DFT results

## vacant O site near the interface of the HfO₂/SiO₂ stack on the (001) face of Si, 0.3 Å into the Si from interface 1, the upper (001) face of Si against SiO2, total charge 0, reaction: among the atoms of Si-Si + HCl, a step that breaks Si-Si, Hf-Cl and O-H and forms Si-H, Si-Cl and Si-H
RPBE results
remark: one path at one site in one model; an end point may not be fully relaxed; the path dips below its end; not checked against measurements
energy of the final state with respect to the neutral site plus free HCl: 0.83 eV